Calculations on Pt6Ti5Hf [Cmmm] with r²SCAN yield a total magnetic moment per atom of 0.01 μB/atom.